1. Sr2Pt4Ga3Bi in C222, no. 21: HSE N(E) within ~0.4 eV of EF 0.353 states/eV per atom
2. La3HfSb5 in P63/mcm, no. 193, neutral La monovacancy, 36-atom supercell: HSE N(E) within ~0.4 eV of EF 0.341 states/eV per atom
3. Ba3MgY3Se8 in R-3m, no. 166, neutral Se interstitial, 30-atom supercell: GGA-PBEsol N(E) within ~0.4 eV of EF 0.227 states/eV per atom
4. TiPdNiAl in F-43m, neutral Ti-on-Ni antisite, 32-atom cell: HSE N(E) within ~0.4 eV of EF 0.422 states/eV per atom, spin polarization near the Fermi level -7.51 %, net spin magnetic moment per cell 9.305 Bohr magnetons, highest spin moment of any atom 1.535 Bohr magnetons
5. Mo4GaSe8 in I-4m2, no. 119, S-for-Se substitution (3-fold site), on 1 of 16 sublattice sites: HSE N(E) within ~0.4 eV of EF 0.041 states/eV per atom, spin polarization near the Fermi level -25.10 %, net spin magnetic moment per cell 2 Bohr magnetons, highest spin moment of any atom 0.233 Bohr magnetons
6. TiTaCo2 in P4/mmm, no. 123: r²SCAN+rVV10 N(E) within ~0.4 eV of EF 0.715 states/eV per atom
7. LaGaAl3 in I4mm, no. 107: HSE N(E) within ~0.4 eV of EF 0.400 states/eV per atom
8. Fe8Al5ZnGe2 in I4mm, no. 107, intermediate defect pair: GGA-PBEsol N(E) within ~0.4 eV of EF 1.041 states/eV per atom, spin polarization near the Fermi level -47.29 %, net spin magnetic moment per cell 9.106 Bohr magnetons, highest spin moment of any atom 1.101 Bohr magnetons, defect pairing energy (negative when pairing is favourable) -0.039 eV
9. Zr2Ta4Mo2SiGe3 in C2, no. 5: MS-PBEl N(E) within ~0.4 eV of EF 0.678 states/eV per atom
10. ScIr6Si4 in P-6m2, Bi substituting for Si (6-fold site), 1 in 12: HSE N(E) within ~0.4 eV of EF 0.228 states/eV per atom
11. YAu3 in Pmmn, no. 59, Cu-for-Au substitution (site 1 of 2), on 1 of 24 sublattice sites: HISS N(E) within ~0.4 eV of EF 0.293 states/eV per atom
12. delafossite PtCoO2: LDA N(E) within ~0.4 eV of EF 0.283 states/eV per atom
13. Ti3MoCo2Si3 in Amm2, no. 38, Hf-for-Ti substitution (site 2 of 2), on 1 of 12 sublattice sites: HSE12s N(E) within ~0.4 eV of EF 0.336 states/eV per atom
14. α-Ti3C2Si: GGA-PBEsol N(E) within ~0.4 eV of EF 0.303 states/eV per atom
15. ZrNb4CrC6 in P2/m, no. 10, neutral C interstitial, 24-atom supercell: HSE (remark: not the ground state) N(E) within ~0.4 eV of EF 0.263 states/eV per atom, spin polarization near the Fermi level 5.48 %, net spin magnetic moment per cell 4.47 Bohr magnetons, highest spin moment of any atom 2.200 Bohr magnetons
16. Pb3Sn2HgTe6 in Pm, no. 6, Ga-for-Pb substitution (site 2 of 3), on 1 of 6 sublattice sites: GGA-PBEsol N(E) within ~0.4 eV of EF 0.322 states/eV per atom
17. VPt9Pd2 in P4/mmm, Fe substituting for V, 1 in 4: r²SCAN (remark: doubtful) N(E) within ~0.4 eV of EF 1.218 states/eV per atom, spin polarization near the Fermi level 1.19 %, net spin magnetic moment per cell 6.781 Bohr magnetons, highest spin moment of any atom 3.584 Bohr magnetons
18. Ti2VGe2 in P4/mbm, no. 127, neutral antisite Ti on the Ge sublattice, 30-atom supercell: LDA N(E) within ~0.4 eV of EF 0.779 states/eV per atom
19. V6RuPd in Pm-3, no. 200, neutral Pd monovacancy, 32-atom supercell: GGA-PBEsol N(E) within ~0.4 eV of EF 1.052 states/eV per atom
20. La5Sn3O in Fmmm, no. 69, Cl-for-O substitution, on 1 of 4 sublattice sites: GGA-PBEsol N(E) within ~0.4 eV of EF 0.890 states/eV per atom
21. Ag3As2O8 in P-1, neutral Li interstitial, 26-atom cell: r²SCAN+SOC N(E) within ~0.4 eV of EF 0.295 states/eV per atom
22. PdAuO2 in P63/mmc, no. 194, In-for-Au substitution, on 1 of 8 sublattice sites: r²SCAN N(E) within ~0.4 eV of EF 0.557 states/eV per atom
23. Mo2V2S7Se in P3m1, no. 156, Cr-for-Mo substitution (site 1 of 2), on 1 of 6 sublattice sites: rVV10 N(E) within ~0.4 eV of EF 0.255 states/eV per atom, spin polarization near the Fermi level -32.21 %, net spin magnetic moment per cell 5.152 Bohr magnetons, highest spin moment of any atom 0.779 Bohr magnetons
24. Zr3NO in R-3, no. 148: r²SCAN N(E) within ~0.4 eV of EF 0.414 states/eV per atom